palladium, biaxially strained by -2% in the (001) plane; GFN1-xTB (tight binding); strain energy per atom: -0.207 meV atom⁻¹; mean biaxial stress (tension positive): -0.635 GPa
Li4BaN2 (I41/amd), +1% biaxial strain in the (110) plane, other dimensions held; PET-OMat-S (machine-learned potential); strain energy per atom: 1.100 meV atom⁻¹; mean biaxial stress (tension positive): 1.145 GPa
SnS2 (I4/m), +1.5% uniaxial strain along [001]; SevenNet-0 (machine-learned potential); strain energy per atom: 0.891 meV atom⁻¹; σ (uniaxial, tension positive): 0.672 GPa
HfTi2NbN4 (P4mm, no. 99), biaxially strained by -1.5% in the (100) plane; PET-MAD-S 1.6 (machine-learned potential); strain energy per atom: 5.754 meV atom⁻¹; mean biaxial stress (tension positive): -5.866 GPa
In5GaPAs5 (P3m1, no. 156), biaxially strained by -1.5% in the (0001) plane; PET-OMat-S+D3(BJ) (machine-learned potential); strain energy per atom: 4.556 meV atom⁻¹; mean biaxial stress (tension positive): -1.816 GPa
zinc-blende aluminium nitride, +1.6% uniaxial deformation along [111]; PW91; strain energy per atom: 3.481 meV atom⁻¹; σ (uniaxial, tension positive): 6.451 GPa
ordered GeS0.5Te0.5 (Pm, no. 6), (001) in-plane biaxial strain of +1.6%, no out-of-plane cell relaxation; DFT (LDA); strain energy per atom: 4.526 meV atom⁻¹; mean biaxial stress (tension positive): 1.879 GPa
zinc tin trioxide (R32, no. 155), biaxially strained by -2.4% in the (0001) plane; SevenNet-l3i5 (machine-learned potential); strain energy per atom: 12.93 meV atom⁻¹; mean biaxial stress (tension positive): -7.447 GPa
Sr4Bi3 (I-43d, no. 220), +1.2% uniaxial deformation along [111]; DFT-PBEsol; strain energy per atom: 0.361 meV atom⁻¹; σ (uniaxial, tension positive): 0.357 GPa
ordered In0.25Ga0.75N (P3m1, no. 156), -2.4% uniaxial deformation along [0001]; GFN1-xTB (tight binding); strain energy per atom: 4.112 meV atom⁻¹; σ (uniaxial, tension positive): -3.933 GPa
copper antimony disulphide (Pnma, no. 62), +3.6% [100]/[001] shear strain; PET-MAD-S 1.6 (machine-learned potential); strain energy per atom: 1.748 meV atom⁻¹; shear stress: 0.763 GPa
Ag2PbGeSe4 (I-4, no. 82), +2% uniaxial deformation along [110]; DFT-PBE; strain energy per atom: 0.832 meV atom⁻¹; σ (uniaxial, tension positive): 0.443 GPa